Calculated properties

monoclinic VO2F (space group Cc) by r2SCAN+rVV10 → strongest Raman line above 50 cm⁻¹ 178 cm⁻¹, scattering efficiency of the strongest Raman line above 50 cm⁻¹ 7385.6 10⁻⁹ per cm and steradian, scattering efficiency of all the Raman lines above 50 cm⁻¹, longitudinal ones aside 18833.1 10⁻⁹ per cm and steradian, share of the strongest Raman line in the area of all above 50 cm⁻¹, longitudinal ones aside 39 %, highest vibration at Γ, without the longitudinal shift 1040 cm⁻¹
rhombohedral SnBeK2Sb2 (space group R3m) by r2SCAN → strongest Raman line above 50 cm⁻¹ 164 cm⁻¹, scattering efficiency of the strongest Raman line above 50 cm⁻¹ 2087.1 10⁻⁹ per cm and steradian, scattering efficiency of all the Raman lines above 50 cm⁻¹, longitudinal ones aside 5365.0 10⁻⁹ per cm and steradian, share of the strongest Raman line in the area of all above 50 cm⁻¹, longitudinal ones aside 39 %
trigonal RbCsSeO4 (space group P-3m1) by r2SCAN → strongest Raman line above 50 cm⁻¹ 837 cm⁻¹, scattering efficiency of the strongest Raman line above 50 cm⁻¹ 112.9 10⁻⁹ per cm and steradian, scattering efficiency of all the Raman lines above 50 cm⁻¹, longitudinal ones aside 249.6 10⁻⁹ per cm and steradian, share of the strongest Raman line in the area of all above 50 cm⁻¹, longitudinal ones aside 45 %
anti-CdCl2-type Cs2O by r2SCAN+rVV10 → strongest Raman line above 50 cm⁻¹ 55 cm⁻¹, scattering efficiency of the strongest Raman line above 50 cm⁻¹ 3543.2 10⁻⁹ per cm and steradian, scattering efficiency of all the Raman lines above 50 cm⁻¹, longitudinal ones aside 3955.0 10⁻⁹ per cm and steradian, share of the strongest Raman line in the area of all above 50 cm⁻¹, longitudinal ones aside 90 %, highest vibration at Γ, without the longitudinal shift 285 cm⁻¹